{"compound": "aqueous-phase reaction of HF, aided by H3O⁺, with the silicon nitride model compound Si(NH2)2(OH)-N(SiH3)2 to break the Si–N bond", "system": "microsolvated by 3 additional H2O, c(preassociated etchant) = 1 mol/L, associative path", "method": "ωB97M-V/C-PCM//B3LYP-D4", "remark": "this method missed its lab check; probably overstates the barrier, as another protonated group would leave first; ωB97M-V's Si-N barriers are far below those from measured etch rates", "ΔG‡(25 °C, largest rise from reactants or any earlier minimum) [kJ mol⁻¹]": 49.6, "base-10 logarithm of the per-bond Eyring rate in s⁻¹ at 25 °C and a pre-associated etchant concentration of 1 mol L⁻¹": 4.1}
{"compound": "the aqueous oxidation of the Si-H bond of Si(GeH3)2(OH)-H (a cluster model of SiGe) by H2O2", "system": "3 further explicit waters, etchant at 1 mol/L, multistep oxidation", "method": "ωB97M-V/SMD//B3LYP-D4", "remark": "this method missed its lab check", "ΔG‡(25 °C, largest rise from reactants or any earlier minimum) [kJ mol⁻¹]": 118.0, "log₁₀(k_TST/s⁻¹) per bond (25 °C, [etchant] = 1 M)": -7.9, "log_10 of the second-order transition-state theory rate constant per bond in M⁻¹ s⁻¹ (25 °C, dilute limit)": -7.9}